DFT results

Compound & Space group & Case & Functional & Surface energy γ [J/m²] \\
\hline
CaAl2S4 & Fddd & (131) surface & r²SCAN & 0.54 \\
CaNi₄B₄ & P4₂/n, no. 86 & (130) slab, non-spin-polarized & r²SCAN & 1.52 \\
TeClF₅ & P1, no. 1 & (21̄2) slab & r2SCAN+rVV10 & 0.15 \\
BaIr₂Ge₂ & I4/mmm, no. 139 & (001) slab, alternative termination & r2SCAN+rVV10 & 1.14 \\